First-principles data

Compound & Case & Theory & Remark & Log10 of the reaction probability per collision from the gas (300 °C, if the layer doesn't block it) \\
\hline
reaction Ru(cod)(CO)3* → Ru(cod)(CO)2* + CO* on Ru(0001) precovered with 7.5 CO per nm² & 1.59 nm² cell, cod: 1,5-cyclooctadiene & harmonic transition-state theory on optB88-vdW//rev-vdW-DF2 & the same calculation in rev-vdW-DF2 missed its lab check on clean surfaces' barriers; may be too fast, as any rise to the separated fragments isn't counted & 0.0 \\
elementary step CH$_{3}$OH* → CH$_{2}$OH* + H* on Ir(111) precovered with 1.9 cyclopentadienyl groups per nm² & in-plane cell area 1.61 nm² & harmonic transition-state theory on rev-vdW-DF2 & this method missed its lab check on clean surfaces' barriers; the layer has a lower arrangement that the search missed; any barrier to entering the layer is left out & -4.7 \\
reaction Rh(EtCp)(chd)* → Rh(cyclo[C(CHCH3)CHCHCHCH])(chd)* + H* on Rh(211) precovered with 1.1 (EtCp) per nm² & 1.78 nm² cell, chd: 1,3-cyclohexadiene & harmonic transition-state theory on optB88-vdW//rev-vdW-DF2 & the same calculation in rev-vdW-DF2 missed its lab check on clean surfaces' barriers; DFT didn't follow the whole path; may be too fast, as any rise to the separated fragments isn't counted & 0.0 \\
the reaction CH3OH* → CH3* + OH* on Mo(321) precovered with 1.2 C6H6 per nm² & 1.67 nm² cell & harmonic transition-state theory on RPBE//rev-vdW-DF2 & any barrier to entering the layer is left out & -5.6 \\